Compound	Symmetry	Case	Method	Remark	Result
monoclinic HfO2	P21/c	Hf-site Sn neighboring an O self-interstitial (Sn_Hf–O_i), charge +1, spin 1/2, about C1 symmetry, nucleus: O with 1 O at 1.37 Å and 2 Hf at 2.16 to 2.55 Å, part of the defect and with the most spin	DD-PBE0 on HSE06 geometries	-	isotropic ¹⁷O hyperfine coupling a -43.9 MHz; axial ¹⁷O hyperfine coupling b (A∥ = a + 2b) -100 MHz; net spin on the atom (in its Voronoi cell) 0.540 electrons
Sn substituted for one Si atom 4.5 Å below the Si-terminated hexagonal MoSi2(10-11) surface	-	-	r2SCAN+rVV10 on rescaled rev-vdW-DF2 geometries	the same calculation in rev-vdW-DF2 missed its lab check on pure metals	substitution energy (Sn taken from solid α-Sn, Si returned to solid Si) 2.11 eV
alpha-quartz SiO2	P3221	Si-site Hf neighboring K at an interstitial site (Hf_Si–K_i), charge state +1	r2SCAN meta-GGA	such values missed their lab check	initial-state O 1s binding-energy shift from the perfect crystal (one atom 1.0 Å from the defect's centre) 0.64 eV; initial-state Si 2p binding-energy shift from the perfect crystal (one atom 2.4 Å from the defect's centre) 0.62 eV; initial-state O 1s binding-energy shift from the perfect crystal (one atom 2.7 Å from the defect's centre) 0.35 eV; initial-state O 1s binding-energy shift from the perfect crystal (one atom 2.9 Å from the defect's centre) 1.06 eV; initial-state O 1s binding-energy shift from the perfect crystal (one atom 3.0 Å from the defect's centre) 0.99 eV; initial-state O 1s binding-energy shift from the perfect crystal (mean over 2 atoms 3.1 Å from the defect's centre) 1.12 eV
bare m-ZrO2(-111) surface	-	O atom (in C12H10Co2O6; bonded to C, and to Zr of the surface; O-C 1.24 Å, O-surface Zr 2.22 Å) of reacted dicobalt hexacarbonyl tert-butylacetylene (rearranged), coverage 0.75 × 10¹⁴ cm⁻²	HSE06 ΔSCF on r2SCAN+rVV10 geometries	not checked against measurements; other products may be lower	core-level O 1s binding-energy shift (relative to O bonded to C in gaseous CCTBA) -2.83 eV
Bi atom at the Σ3 twist boundary on the (110) plane of bcc Mo	-	0.84 nm² per solute atom	RPBE	the same calculation in r2SCAN missed its lab check	segregation energy from a substitutional site in bulk Mo (negative if bound) (most stable site) -0.31 eV
solid Ti(C15H39N4Si3)(Me) (C15H39N4Si3 has SMILES C[Si](C)(C)[N-]CCN(CC[N-][Si](C)(C)C)CC[N-][Si](C)(C)C)	-	molecular crystal, space group Pbca, 8 formula units per primitive cell, hypothetical packing copied from the Zr analogue	rev-vdW-DF2	-	mean Ti-N bond length 2.091 Å; mean Ti-C bond length 2.149 Å; shortest intermolecular H-H contact 2.14 Å; shortest intermolecular C-H contact 2.80 Å; shortest intermolecular C-C contact 3.53 Å
interstitial H near the interface of HfO2 on Ge(001)	-	0.4 Å into the Ge from interface 2, the lower (001) face of Ge against HfO2, bonded to 1 O at charge +1, bonded to 1 O at charge -1	r2SCAN meta-GGA	one site in one model; one charge is only metastable; includes a wider rearrangement of the stack; its rebonding leaves an atom further out short of a bond; the H stays a proton, with its electrons on the stack's own atoms; its depth differs with its charge; the same calculation in HSE06 missed its lab check	transition level above valence band of Ge (0/-1) -0.81 eV
the gas-phase abstraction Pt(CH3)2(CO)2 + NH2 → Pt(CH2)(CH3)(CO)2 + NH3	-	-	r2SCAN-D4//ωB97X-D3(BJ)	the same calculation in ωB97M-V missed its lab check on transition metals' reaction enthalpies	reaction enthalpy at 298 K -43.0 kJ/mol